{"compound": "α-quartz SiO2", "space_group": "P3221", "system": "Au on Si's site, charge -2, spin 1/2, about C1 symmetry, nucleus: O with 1 Si at 1.56 Å and 1 Au at 2.22 Å, 2.22 Å from the atom with the most spin", "method": "DD-PBE0 on HSE06 geometries", "remark": "the sign means little, as η is near 1", "¹⁷O quadrupolar coupling constant CQ [MHz]": -3.95}
{"compound": "beta-gallium(III) oxide", "system": "manganese-for-gallium substitution, charge +1, spin 3/2, on the Ga site with 6 O at a mean 2.00 Å, about Cs symmetry, nucleus: O with 2 Ga at 1.87 Å and 1 Mn at 1.89 Å, 1.89 Å from the atom with the most spin", "method": "r²SCAN on HSE06 geometries", "¹⁷O quadrupolar coupling constant CQ [MHz]": 6.68, "Voronoi spin population of the atom [electrons]": 0.041}
{"compound": "4H-silicon carbide", "space_group": "P6₃mc", "system": "oxygen in an interstitial position neighboring oxygen in an interstitial position, 4H polytype, charge +1, spin 1/2, about Cs symmetry, nucleus: O with 1 C at 1.42 Å and 1 Si at 1.58 Å, part of the defect, 2.27 Å from the atom with the most spin", "method": "r²SCAN on HSE06 geometries", "remark": "this charge is never the stable one", "¹⁷O quadrupolar coupling constant CQ [MHz]": -8.39, "Voronoi spin population of the atom [electrons]": 0.036}
{"compound": "HfSiO4", "space_group": "I41/amd", "system": "vacancy of Hf next to interstitial H, charge 0, spin 1/2, about C1 symmetry, nucleus: O with 1 Si at 1.63 Å and 2 Hf at 2.11 to 2.29 Å, 2.82 Å from the atom with the most spin", "method": "r²SCAN on HSE06 geometries", "remark": "this charge is never the stable one", "¹⁷O quadrupolar coupling constant CQ [MHz]": 2.79, "Voronoi spin population of the atom [electrons]": 0.029}
{"compound": "rutile (titania)", "system": "gallium-for-titanium substitution, charge +1, spin 1, about Cs symmetry, nucleus: O with 3 Ti at 1.92 to 2.09 Å, 2.71 Å from the atom with the most spin, mean of 2 alike", "method": "r²SCAN on HSE06 geometries", "¹⁷O quadrupolar coupling constant CQ [MHz]": -1.57, "Voronoi spin population of the atom [electrons]": 0.079}
{"compound": "bixbyite indium(III) oxide", "space_group": "Ia3̄", "system": "nitrogen-for-oxygen substitution neighboring a nitrogen-for-oxygen substitution, charge +1, spin 1/2, about C2 symmetry, nucleus: O with 4 In at 2.12 to 2.27 Å, 3.28 Å from the atom with the most spin, mean of 2 alike", "method": "r²SCAN on HSE06 geometries", "¹⁷O quadrupolar coupling constant CQ [MHz]": -1.52, "Voronoi spin population of the atom [electrons]": 0.017}
{"compound": "alpha-Al2O3", "space_group": "R-3c", "system": "interstitial H next to interstitial H, charge -1, spin 1/2, about C1 symmetry, nucleus: O with 4 Al at 1.86 to 1.99 Å and 1 H at 2.02 Å, 2.02 Å from the atom with the most spin", "method": "r²SCAN on HSE06 geometries", "remark": "this charge is never the stable one", "¹⁷O quadrupolar coupling constant CQ [MHz]": 2.15, "Voronoi spin population of the atom [electrons]": 0.053}
{"compound": "baddeleyite-type hafnia", "system": "molybdenum in an interstitial position, charge -1, spin 1/2, about C1 symmetry, nucleus: O with 4 Hf at 2.16 to 2.25 Å, 3.04 Å from the atom with the most spin", "method": "r²SCAN on HSE06 geometries", "¹⁷O quadrupolar coupling constant CQ [MHz]": -0.61, "Voronoi spin population of the atom [electrons]": 0.043}
{"compound": "A-type lanthana", "system": "interstitial oxygen neighboring hydrogen in an interstitial position, charge 0, spin 1/2, about Cs symmetry, nucleus: O with 1 H at 1.47 Å and 4 La at 2.30 to 3.02 Å, part of the defect, 2.02 Å from the atom with the most spin", "method": "r²SCAN on HSE06 geometries", "remark": "this charge is never the stable one", "¹⁷O quadrupolar coupling constant CQ [MHz]": -6.73, "Voronoi spin population of the atom [electrons]": 0.415}
{"compound": "ordered Hf₀.₅Zr₀.₅O₂", "space_group": "Pc", "system": "hydrogen in an interstitial position, polar orthorhombic phase, Hf and Zr in alternate (001) planes, charge 0, spin 1/2, about C1 symmetry, nucleus: O with 2 Hf at 2.12 to 2.27 Å and 2 Zr at 2.14 to 2.22 Å, 2.22 Å from the atom with the most spin", "method": "PBEsol on HSE06 geometries", "remark": "this charge is never the stable one; the sign means little, as η is near 1", "¹⁷O quadrupolar coupling constant CQ [MHz]": -1.12}
{"compound": "tetragonal germania", "system": "germanium monovacancy, charge -2, spin 1, about Ci symmetry, nucleus: O with 2 Ge at 1.77 to 1.78 Å, 2.77 Å from the atom with the most spin, mean of 2 alike", "method": "PBEsol on HSE06 geometries", "remark": "the sign means little, as η is near 1", "¹⁷O quadrupolar coupling constant CQ [MHz]": -5.93}
{"compound": "rutile stannic oxide", "system": "oxygen monovacancy neighboring a nitrogen-for-oxygen substitution, charge +2, spin 1/2, about C2v symmetry, nucleus: O with 3 Sn at 1.96 to 2.06 Å, 3.32 Å from the atom with the most spin, mean of 2 alike", "method": "r²SCAN on HSE06 geometries", "¹⁷O quadrupolar coupling constant CQ [MHz]": 6.15, "Voronoi spin population of the atom [electrons]": -0.002}
{"compound": "wurtzite zinc(II) oxide", "system": "cobalt-for-zinc substitution, charge 0, spin 3/2, about C3v symmetry, nucleus: O with 3 Zn at 1.97 Å and 1 Co at 1.99 Å, 1.99 Å from the atom with the most spin, mean of 4 alike", "method": "r²SCAN on HSE06 geometries", "¹⁷O quadrupolar coupling constant CQ [MHz]": 0.30, "Voronoi spin population of the atom [electrons]": 0.074}
{"compound": "monoclinic zirconium dioxide", "space_group": "P2₁/c", "system": "arsenic-for-oxygen substitution, charge 0, spin 1/2, on the O site with 3 Zr at a mean 2.09 Å, about C1 symmetry, nucleus: O with 4 Zr at 2.14 to 2.36 Å, 3.02 Å from the atom with the most spin", "method": "r²SCAN on HSE06 geometries", "remark": "this charge is never the stable one", "¹⁷O quadrupolar coupling constant CQ [MHz]": -0.94, "Voronoi spin population of the atom [electrons]": 0.027}
{"compound": "sinoite (disilicon dinitride oxide)", "system": "nitrogen monovacancy, charge 0, spin 1/2, about C1 symmetry, nucleus: O with 2 Si at 1.63 to 1.64 Å, 3.88 Å from the atom with the most spin", "method": "r²SCAN on HSE06 geometries", "remark": "a lower, rearranged state exists; the state is in doubt", "¹⁷O quadrupolar coupling constant CQ [MHz]": -5.35, "Voronoi spin population of the atom [electrons]": 0.015}
{"compound": "InGaZnO₄ (IGZO)", "space_group": "P2/m", "system": "zinc-on-gallium antisite neighboring a gallium-on-zinc antisite, Ga and Zn ordered in rows, charge +1, spin 1/2, about C1 symmetry, nucleus: O with 1 Ga at 1.95 Å and 2 Zn at 2.04 to 2.07 Å, with the most spin", "method": "r²SCAN on HSE06 geometries", "¹⁷O quadrupolar coupling constant CQ [MHz]": -6.41, "Voronoi spin population of the atom [electrons]": 0.498}
{"compound": "antiferrodistortive STO", "system": "titanium monovacancy, charge -3, spin 1/2, about C1 symmetry, nucleus: O with 2 Ti at 1.90 to 2.06 Å and 3 Sr at 2.68 to 2.83 Å, 5.12 Å from the atom with the most spin", "method": "r²SCAN on HSE06 geometries", "remark": "this charge is never the stable one; some of the distortion may be the host's own", "¹⁷O quadrupolar coupling constant CQ [MHz]": -0.87, "Voronoi spin population of the atom [electrons]": 0.027}